DFT results

We ran r²SCAN+rVV10 on GeSSe (space group P3m1) and found that its electronic density of states near the Fermi level (within about 0.2 eV) is 0.103 states/eV per atom, its Hill-averaged shear modulus G_H is 22.28 GPa, its E_VRH is 56.18 GPa, its second-order elastic constant C11 is 140.0 GPa, its second-order elastic constant C12 is 49.68 GPa and its second-order elastic constant C13 is 11.38 GPa.
When PdAu2In3 (space group P3m1) is calculated with PBE (remark: doubtful), the electronic density of states near the Fermi level (within about 0.2 eV) is 0.312 states/eV per atom.
When Janus PtSSe (space group P3m1) (biaxial ε_∥ = +2.4%, (0001) plane) is calculated with PBE (remark: doubtful), the electronic density of states near the Fermi level (within about 0.2 eV) is 0.159 states/eV per atom.
When dhcp Al is calculated with PBEsol, the electronic density of states near the Fermi level (within about 0.2 eV) is 0.404 states/eV per atom and the mean Fermi speed is 13.03 10⁵ m/s.
We ran PBEsol on Ba2NbO6Ti (space group P4/mmm) (biaxial ε_∥ = -1%, (110) plane) and found that its electronic density of states near the Fermi level (within about 0.2 eV) is 0.197 states/eV per atom, its strain energy is 3.129 meV per atom and its mean in-plane stress (negative in compression) is -3.670 GPa.
When BiInNi2 (space group Immm) is calculated with PBE, the electronic density of states near the Fermi level (within about 0.2 eV) is 0.647 states/eV per atom and the mean Fermi speed is 5.284 10⁵ m/s.
We ran RPBE on Co3NV (space group Pm-3m) (biaxial ε_∥ = +0.5%, (001) plane) and found that its electronic density of states near the Fermi level (within about 0.2 eV) is 1.008 states/eV per atom, its near-E_F spin polarization is 35.78 % and its largest atomic spin magnetic moment is 1.404 Bohr magnetons.
When Br2CuO2Sr2 (space group I4/mmm) (biaxial ε_∥ = -1.2%, (100) plane) is calculated with PBE+D3(BJ), the electronic density of states near the Fermi level (within about 0.2 eV) is 0.131 states/eV per atom, the strain energy is 1.726 meV per atom and the mean in-plane stress (negative in compression) is -1.031 GPa.